Calculated properties

amorphous Si3N4 with 4.3 NH2 and 4.3 NH per 100 Å² of surface, reaction N-H* + APTES → N-Si(OEt)2(C3H8N)* + EtOH (APTES = (3-aminopropyl)triethoxysilane), 1.16 nm² slab cell, gas phase at 10 Pa | transition-state theory on ωB97M-V//r²SCAN+rVV10 (remark: r2SCAN+rVV10 missed its lab check on sticking probabilities; a higher saddle may lie on the way; an unconfirmed saddle; an upper limit; crowded by its periodic images; from a constrained structure, not a true saddle; its edge-sharing tetrahedra may be unusually reactive; one patch of a glass that a learned potential made; the slab has a lower form; with estimated vibrations) | log10 of the surface reaction rate constant relative to the adsorbed state, k in s⁻¹, T = 250 °C -2.3
amorphous HfO2 with 6.7 OH per 100 Å² of surface, reaction HfCl4 → HfCl3* + Cl* at a full inhibitor layer of butyl(dimethylamino)dimethylsilane (bound by SiMe2(nBu)(NMe2) + H* → SiC6H15* + C2H7N; 2.5 per nm²), less one molecule per cell,, 1.19 nm² slab cell, gas phase at 10 Pa | transition-state theory on rev-vdW-DF2//r²SCAN+rVV10 (remark: not checked against measurements; an unconfirmed saddle; one patch of a glass that a learned potential made; with estimated vibrations) | log10 of the surface reaction rate constant relative to the adsorbed state, k in s⁻¹, T = 250 °C -2.5
clean copper (111) surface, reaction Hf(NMe2)4 → Hf(NMe2)3* + NMe2* (Hf(NMe2)4 = tetrakis(dimethylamido)hafnium) at a full inhibitor layer of butyltrihydroxysilane (bound by Si(nBu)(OH)3 → SiC4H11O3* + ½ H2; 5.4 per nm²), 1.48 nm² slab cell, gas phase at 10 Pa | transition-state theory on rev-vdW-DF2//r²SCAN+rVV10 (remark: not checked against measurements; a surface atom is drawn up, over an unknown barrier; from a constrained structure, not a true saddle; its electronic state is in doubt; the reference layer relaxed to a lower form; with estimated vibrations) | log10 of the surface reaction rate constant relative to the adsorbed state, k in s⁻¹, T = 250 °C -25.7
TiN(111), with a full layer of O in the places of the next N, and H on one O in three, reaction O-[C6H11]* + Ru(EtCp)2 → O-Ru(EtCp)* + [C6H11]EtCp (Ru(EtCp)2 = bis(ethylcyclopentadienyl)ruthenium) at a full inhibitor layer of 3-hexyne (bound by hexyne + H* → C6H11*; 3.1 per nm²), 1.62 nm² cell, gas at 10 Pa | transition-state theory on rev-vdW-DF2//r²SCAN+rVV10 (remark: not checked against measurements; from a constrained structure, not a true saddle; other bonds change too; with estimated vibrations) | log10 of the surface reaction rate constant relative to the adsorbed state, k in s⁻¹, T = 250 °C -54.5
amorphous Al2O3 with 7.2 OH per nm², reaction O-[C4H12NSi]* + MoO2(acac)2 → O-MoO(acac)2(O[C4H12NSi])* (MoO2(acac)2 = bis(acetylacetonato)dioxomolybdenum) at a full inhibitor layer of bis(dimethylamino)dimethylsilane (bound by SiMe2(NMe2)2 + H* → SiC4H12N* + C2H7N; 1.8 per nm²), 1.11 nm² cell, gas at 10 Pa | transition-state theory on rev-vdW-DF2//r²SCAN+rVV10 (remark: not checked against measurements; crowded by its periodic images; one patch of a glass that a learned potential made; the slab has a lower form; with estimated vibrations) | log10 of the surface reaction rate constant relative to the adsorbed state, k in s⁻¹, T = 250 °C -14.8
bare Ru(0001), reaction [C5H8N]* + Hf(NMe2)4 → NMe2* + [C5H8N]Hf(NMe2)3* (Hf(NMe2)4 = tetrakis(dimethylamido)hafnium) at a full inhibitor layer of pentanenitrile (bound by BuCN → C5H8N* + ½ H2; 2.5 per nm²), 1.57 nm² cell, gas at 10 Pa | transition-state theory on rev-vdW-DF2//r²SCAN+rVV10 (remark: not checked against measurements; a structure isn't fully relaxed; from a constrained structure, not a true saddle; with estimated vibrations) | log10 of the surface reaction rate constant relative to the adsorbed state, k in s⁻¹, T = 250 °C -11.5
clean tungsten (110) surface, reaction Hf(NMe2)4 → Hf(NMe2)3* + NMe2* (Hf(NMe2)4 = tetrakis(dimethylamido)hafnium) at a full inhibitor layer of dichlorodimethylsilane (bound by SiMe2Cl2 → SiC2H6* + 2 Cl*; 2.0 per nm²), 1.48 nm² slab cell, gas phase at 10 Pa | transition-state theory on rev-vdW-DF2//r²SCAN+rVV10 (remark: not checked against measurements; the inhibitors move aside, over an unknown barrier; with estimated vibrations) | log10 of the surface reaction rate constant relative to the adsorbed state, k in s⁻¹, T = 250 °C 0.6
amorphous SiO2 with 4.1 OH per 100 Å² of surface, reaction O-H* + RuCpEt(CO)2 → O-Ru(C5H5)(CO)2* + C2H6 (RuCpEt(CO)2 = dicarbonyl(cyclopentadienyl)(ethyl)ruthenium) at a full inhibitor layer of acetic acid (bound by AcOH + OH* → C2H3O2* + H2O; 3.4 per nm²), less one molecule per cell,, 1.45 nm² slab cell, gas phase at 10 Pa | transition-state theory on rev-vdW-DF2//r²SCAN+rVV10 (remark: not checked against measurements; one patch of a glass that a learned potential made; the slab has a lower form; with estimated vibrations) | log10 of the surface reaction rate constant relative to the adsorbed state, k in s⁻¹, T = 250 °C -1.1
clean molybdenum (110) surface, reaction [C5H14NSi]* + Si(OH)(OtBu)3 → OH* + [C5H14NSi]Si(OtBu)3* (Si(OH)(OtBu)3 = tris(tert-butoxy)(hydroxy)silane) at a full inhibitor layer of (dimethylamino)trimethylsilane (bound by SiMe3(NMe2) → SiC5H14N* + ½ H2; 2.0 per nm²), 1.54 nm² slab cell, gas phase at 10 Pa | transition-state theory on optB88-vdW//r²SCAN+rVV10 (remark: not checked against measurements; from a constrained structure, not a true saddle; with estimated vibrations) | log10 of the surface reaction rate constant relative to the adsorbed state, k in s⁻¹, T = 250 °C -24.4
amorphous MoO3 with 4.1 OH/nm² (model of the native oxide on Mo), reaction O-[C4H12NSi]* + Ru(EtCp)2 → O-Ru(EtCp)* + [C4H12NSi]EtCp (Ru(EtCp)2 = bis(ethylcyclopentadienyl)ruthenium) at a full inhibitor layer of bis(dimethylamino)dimethylsilane (bound by SiMe2(NMe2)2 + H* → SiC4H12N* + C2H7N; 2.0 per nm²), 1.46 nm² slab cell, gas phase at 10 Pa | transition-state theory on rev-vdW-DF2//r²SCAN+rVV10 (remark: not checked against measurements; a structure isn't fully relaxed; from a constrained structure, not a true saddle; one patch of a glass that a learned potential made; with estimated vibrations) | log10 of the surface reaction rate constant relative to the adsorbed state, k in s⁻¹, T = 250 °C -16.3
bare cubic TaN(100), distorted, reaction Hf(NMe2)4 → C8H23HfN4* + H* (by C-H scission, on the surface's metal atoms; Hf(NMe2)4 = tetrakis(dimethylamido)hafnium) at a full inhibitor layer of ethanol (bound by EtOH → C2H5O* + ½ H2; 7.8 per nm²), 1.54 nm² slab cell, gas phase at 10 Pa | transition-state theory on optB88-vdW//r²SCAN+rVV10 (remark: not checked against measurements; from a constrained structure, not a true saddle; its electronic state is in doubt; the ideal slab's distortion is peculiar to this cell; with estimated vibrations) | log10 of the surface reaction rate constant relative to the adsorbed state, k in s⁻¹, T = 250 °C -41.6